Simulation summary

formula	space group	method	result
Mg2RhIr	Fm-3m	r²SCAN	plasma frequency 7.87 eV; rms Fermi velocity 8.05 ×10⁵ m/s; resistivity times mean free path 7.07 ×10⁻¹⁶ Ω m²
Ca₂C₂H	C2/c	r²SCAN	plasma frequency 1.69 eV; rms Fermi velocity 2.38 ×10⁵ m/s; resistivity times mean free path 43.6 ×10⁻¹⁶ Ω m²; lowest plasma frequency 1.53 eV; highest plasma frequency 1.82 eV; resistivity times mean free path along best axis 40.0 ×10⁻¹⁶ Ω m²
Zn₃Ir₂Ti₃	P-62m	r²SCAN	plasma frequency 3.07 eV; rms Fermi velocity 3.15 ×10⁵ m/s; resistivity times mean free path 17.9 ×10⁻¹⁶ Ω m²; lowest plasma frequency 3.00 eV; highest plasma frequency 3.22 eV; resistivity times mean free path along best axis 17.4 ×10⁻¹⁶ Ω m²
Au4In2Bi	C2/c	r²SCAN	plasma frequency 4.70 eV; rms Fermi velocity 7.24 ×10⁵ m/s; resistivity times mean free path 17.3 ×10⁻¹⁶ Ω m²; lowest plasma frequency 4.29 eV; highest plasma frequency 4.98 eV; resistivity times mean free path along best axis 15.6 ×10⁻¹⁶ Ω m²
Sc6Se2S3	C2/m	r²SCAN	plasma frequency 2.53 eV; rms Fermi velocity 3.25 ×10⁵ m/s; resistivity times mean free path 28.2 ×10⁻¹⁶ Ω m²; lowest plasma frequency 1.93 eV; highest plasma frequency 2.83 eV; resistivity times mean free path along best axis 22.2 ×10⁻¹⁶ Ω m²
ScPd4Ga	C2/m	r²SCAN	plasma frequency 4.83 eV; rms Fermi velocity 6.46 ×10⁵ m/s; resistivity times mean free path 14.2 ×10⁻¹⁶ Ω m²; lowest plasma frequency 4.61 eV; highest plasma frequency 5.18 eV; resistivity times mean free path along best axis 12.5 ×10⁻¹⁶ Ω m²
Sc₅Se₆	C2/m	r²SCAN	plasma frequency 3.85 eV; rms Fermi velocity 5.06 ×10⁵ m/s; resistivity times mean free path 17.6 ×10⁻¹⁶ Ω m²; lowest plasma frequency 3.49 eV; highest plasma frequency 4.30 eV; resistivity times mean free path along best axis 14.3 ×10⁻¹⁶ Ω m²
Zn₅PdRh₄	P4/mmm	r²SCAN	plasma frequency 6.20 eV; rms Fermi velocity 7.53 ×10⁵ m/s; resistivity times mean free path 10.0 ×10⁻¹⁶ Ω m²; lowest plasma frequency 5.36 eV; highest plasma frequency 6.58 eV; resistivity times mean free path along best axis 8.51 ×10⁻¹⁶ Ω m²
Al₃CuMg	Pnma	r²SCAN	plasma frequency 5.33 eV; rms Fermi velocity 8.66 ×10⁵ m/s; resistivity times mean free path 15.8 ×10⁻¹⁶ Ω m²; lowest plasma frequency 4.21 eV; highest plasma frequency 6.87 eV; resistivity times mean free path along best axis 9.79 ×10⁻¹⁶ Ω m²
PtMnSi	Pnma	r²SCAN	plasma frequency 3.66 eV; rms Fermi velocity 4.36 ×10⁵ m/s; resistivity times mean free path 18.3 ×10⁻¹⁶ Ω m²; lowest plasma frequency 3.16 eV; highest plasma frequency 4.09 eV; resistivity times mean free path along best axis 13.7 ×10⁻¹⁶ Ω m²
BiSc₂Y₂P	I4mm	r²SCAN	plasma frequency 2.19 eV; rms Fermi velocity 2.83 ×10⁵ m/s; resistivity times mean free path 30.1 ×10⁻¹⁶ Ω m²; lowest plasma frequency 0.46 eV; highest plasma frequency 2.66 eV; resistivity times mean free path along best axis 20.4 ×10⁻¹⁶ Ω m²
L10 PtPd	-	r²SCAN	plasma frequency 7.42 eV; rms Fermi velocity 4.43 ×10⁵ m/s; resistivity times mean free path 4.76 ×10⁻¹⁶ Ω m²; lowest plasma frequency 7.21 eV; highest plasma frequency 7.53 eV; resistivity times mean free path along best axis 4.68 ×10⁻¹⁶ Ω m²
Cu₂BaSbAs	P4/nmm	r²SCAN	plasma frequency 4.37 eV; rms Fermi velocity 6.62 ×10⁵ m/s; resistivity times mean free path 18.4 ×10⁻¹⁶ Ω m²; lowest plasma frequency 2.35 eV; highest plasma frequency 5.09 eV; resistivity times mean free path along best axis 13.7 ×10⁻¹⁶ Ω m²
Al₂Ag₄MgLa	R-3m	r²SCAN	plasma frequency 5.14 eV; rms Fermi velocity 6.48 ×10⁵ m/s; resistivity times mean free path 13.1 ×10⁻¹⁶ Ω m²; lowest plasma frequency 4.11 eV; highest plasma frequency 5.58 eV; resistivity times mean free path along best axis 11.9 ×10⁻¹⁶ Ω m²
Sn₃InRh₂Ca₂	Cm	r²SCAN	plasma frequency 4.30 eV; rms Fermi velocity 6.31 ×10⁵ m/s; resistivity times mean free path 17.6 ×10⁻¹⁶ Ω m²; lowest plasma frequency 3.72 eV; highest plasma frequency 5.06 eV; resistivity times mean free path along best axis 13.5 ×10⁻¹⁶ Ω m²
ZnMg₁₄Si	Amm2	r²SCAN	plasma frequency 5.08 eV; rms Fermi velocity 7.34 ×10⁵ m/s; resistivity times mean free path 14.8 ×10⁻¹⁶ Ω m²; lowest plasma frequency 4.97 eV; highest plasma frequency 5.13 eV; resistivity times mean free path along best axis 14.5 ×10⁻¹⁶ Ω m²
PdIr₄V₅	P4/mmm	r²SCAN	plasma frequency 5.07 eV; rms Fermi velocity 3.80 ×10⁵ m/s; resistivity times mean free path 7.96 ×10⁻¹⁶ Ω m²; lowest plasma frequency 3.78 eV; highest plasma frequency 5.61 eV; resistivity times mean free path along best axis 6.45 ×10⁻¹⁶ Ω m²
RuTaZr₂	Imm2	r²SCAN	plasma frequency 4.40 eV; rms Fermi velocity 4.21 ×10⁵ m/s; resistivity times mean free path 11.5 ×10⁻¹⁶ Ω m²; lowest plasma frequency 3.03 eV; highest plasma frequency 5.23 eV; resistivity times mean free path along best axis 8.20 ×10⁻¹⁶ Ω m²
PtB	P-1	r²SCAN	plasma frequency 5.47 eV; rms Fermi velocity 8.15 ×10⁵ m/s; resistivity times mean free path 14.7 ×10⁻¹⁶ Ω m²; lowest plasma frequency 4.37 eV; highest plasma frequency 6.23 eV; resistivity times mean free path along best axis 11.3 ×10⁻¹⁶ Ω m²
Dy2Rh3Si5	Ibam	r²SCAN	plasma frequency 2.72 eV; rms Fermi velocity 3.60 ×10⁵ m/s; resistivity times mean free path 25.9 ×10⁻¹⁶ Ω m²; lowest plasma frequency 2.38 eV; highest plasma frequency 3.00 eV; resistivity times mean free path along best axis 21.6 ×10⁻¹⁶ Ω m²
Cu₆YSi₂	P4/mmm	r²SCAN	plasma frequency 5.68 eV; rms Fermi velocity 7.22 ×10⁵ m/s; resistivity times mean free path 11.4 ×10⁻¹⁶ Ω m²; lowest plasma frequency 5.55 eV; highest plasma frequency 5.94 eV; resistivity times mean free path along best axis 10.8 ×10⁻¹⁶ Ω m²
LiPd2Pb	Fm-3m	r²SCAN	plasma frequency 6.91 eV; rms Fermi velocity 8.78 ×10⁵ m/s; resistivity times mean free path 9.11 ×10⁻¹⁶ Ω m²
AlRh₂Sc₆	Immm	r²SCAN	plasma frequency 1.52 eV; rms Fermi velocity 1.34 ×10⁵ m/s; resistivity times mean free path 32.2 ×10⁻¹⁶ Ω m²; lowest plasma frequency 1.27 eV; highest plasma frequency 1.78 eV; resistivity times mean free path along best axis 23.5 ×10⁻¹⁶ Ω m²
IrV₁₂Ge₃	Pmmm	r²SCAN	plasma frequency 2.32 eV; rms Fermi velocity 1.57 ×10⁵ m/s; resistivity times mean free path 16.1 ×10⁻¹⁶ Ω m²; lowest plasma frequency 2.20 eV; highest plasma frequency 2.41 eV; resistivity times mean free path along best axis 14.5 ×10⁻¹⁶ Ω m²
In₂AgSe₄	P-42m	r²SCAN+rVV10	plasma frequency 2.40 eV; rms Fermi velocity 3.17 ×10⁵ m/s; resistivity times mean free path 28.4 ×10⁻¹⁶ Ω m²; lowest plasma frequency 1.32 eV; highest plasma frequency 2.79 eV; resistivity times mean free path along best axis 22.0 ×10⁻¹⁶ Ω m²
Ga₂Y₃Ge₃	I4cm	r²SCAN	plasma frequency 2.86 eV; rms Fermi velocity 4.08 ×10⁵ m/s; resistivity times mean free path 26.2 ×10⁻¹⁶ Ω m²; lowest plasma frequency 2.49 eV; highest plasma frequency 3.49 eV; resistivity times mean free path along best axis 18.4 ×10⁻¹⁶ Ω m²
Co₂Mg₂Si	P4/mbm	r²SCAN	plasma frequency 1.82 eV; rms Fermi velocity 1.62 ×10⁵ m/s; resistivity times mean free path 27.8 ×10⁻¹⁶ Ω m²; lowest plasma frequency 1.43 eV; highest plasma frequency 1.98 eV; resistivity times mean free path along best axis 23.2 ×10⁻¹⁶ Ω m²
InMnTa₆	Pm-3	r²SCAN	plasma frequency 3.20 eV; rms Fermi velocity 3.41 ×10⁵ m/s; resistivity times mean free path 18.0 ×10⁻¹⁶ Ω m²; spin polarisation of current 51 %
YCoGe	Pnma	r²SCAN	plasma frequency 1.64 eV; rms Fermi velocity 2.01 ×10⁵ m/s; resistivity times mean free path 41.6 ×10⁻¹⁶ Ω m²; lowest plasma frequency 1.34 eV; highest plasma frequency 2.00 eV; resistivity times mean free path along best axis 31.5 ×10⁻¹⁶ Ω m²
VZr₅Sb₂	I4/mcm	r²SCAN	plasma frequency 2.73 eV; rms Fermi velocity 2.65 ×10⁵ m/s; resistivity times mean free path 20.1 ×10⁻¹⁶ Ω m²; lowest plasma frequency 1.90 eV; highest plasma frequency 3.89 eV; resistivity times mean free path along best axis 11.1 ×10⁻¹⁶ Ω m²
Mg3CuGa3Ge2	P-62m	r²SCAN	plasma frequency 5.27 eV; rms Fermi velocity 8.78 ×10⁵ m/s; resistivity times mean free path 16.5 ×10⁻¹⁶ Ω m²; lowest plasma frequency 5.03 eV; highest plasma frequency 5.72 eV; resistivity times mean free path along best axis 14.3 ×10⁻¹⁶ Ω m²
ZnPtMn	Imm2	r²SCAN	plasma frequency 3.67 eV; rms Fermi velocity 4.59 ×10⁵ m/s; resistivity times mean free path 17.9 ×10⁻¹⁶ Ω m²; lowest plasma frequency 2.03 eV; highest plasma frequency 4.64 eV; resistivity times mean free path along best axis 12.0 ×10⁻¹⁶ Ω m²